Computed values

Q: What does r2SCAN-D4//ωB97X-D3(BJ) give for the gas-phase EI fragmentation IrH2F2 + e⁻ → [IrHF2]⁺ + H + 2e⁻ (remark: not checked against measurements)?
A: The reaction threshold energy from thermochemistry at 0 K is 12.74 eV.